DFT results

GdScO3 [Pnma] | r2SCAN with independent particles and HSE06's gap | V-number 45.8 | polarization-dependent absorption edge shift 0.19 eV | IPA optical dielectric constant 4.08 | photovoltaic efficiency limit for an absorber thickness of 30 nm 0.0 % | α(589 nm) 0.00 per μm
YMg4Cu [Cmmm] | Meep, on r2SCAN | extinction ratio of the wire-grid polariser at a wavelength of 193 nm 1.0 dB | wire-grid polarizer transmittance at 193 nm 19 %
Co2ZrAl [Fm-3m] | r2SCAN+DMFT at 600 K with a fixed double counting, paramagnetic, with an assumed rate for phonons | DMFT resistivity at 600 K 96 uOhm cm
YNiIr2Si2 (yttrium nickel iridium silicide) [Imma, no. 74] | r²SCAN | width of the hyperbolic energy window 0.00 eV | CIELAB chroma C*_ab 5 | L* value 75 | a* (+ red, − green) 3 | CIELAB b* 3 | smallest principal value of ħω_p 2.75 eV
Nd3CuGeS7 [P63] | an optimally tuned hybrid (PBE-based) (remark: 4f levels left out) | computed energy difference ΔE_g between the smallest direct and fundamental band gaps using the optimally tuned (OT) hybrid 0.22 eV | tuned fraction of short-range exact exchange 27.7 % | position variance ⟨r²⟩ − ⟨r⟩² of the tuning Wannier function 2.48 Å²
CoScTe [F-43m] | r2SCAN+rVV10 | B_0 125 GPa
LiNb2O5 (lithium niobium oxide) [Cmcm, no. 63] | r²SCAN | G-modulus 50 GPa | elastic modulus 134 GPa
Li5NCl2 [R-3m, no. 166] | HSE06 | computed E_gap 3.1 eV
intermetallic NiRhSn4 [P4/mmm, no. 123] | r²SCAN | ρ(300 K) for 8 nm × 8 nm wire from r2SCAN 31.5 uOhm cm
CdAlSbTe [R3m, no. 160] | strained cells' levels (r2SCAN, without spin-orbit coupling) | electron DP constant 5.0 eV
YZr2N3 [I4/mmm] | r²SCAN | mean atomic volume 13 Å3/atom
L12 CrPt3 [Pm-3m, no. 221] | r2SCAN+rVV10 | second-highest principal plasma energy divided by the highest 1 | flat-surface solar absorptance 32 % | T_vis (daylight, 10 nm thick film) 16 % | plasmonic quality factor −ε_1/ε_2 at 633 nm 0.23 | R(633 nm) 63 % | reflectance contrast between polarisations at 633 nm 0 points